Crystal & Case & Theory & Remark & N 1s BE (vs. E$_{F}$, one-point calibration to experiment) [eV] & N 1s core-level shift with respect to the substrate line [eV] \\
\hline
clean TiN(100) & N atom (bonded to H and 2 C, and to Ti of the surface) of intact adsorbed HNMe2, coverage 0.86 per nm² & PBEsol ΔSCF on r²SCAN+rVV10 geometries & its lab check passed, but had no case like this; the hole is probably overscreened in this small cell & 401.04 & 3.60 \\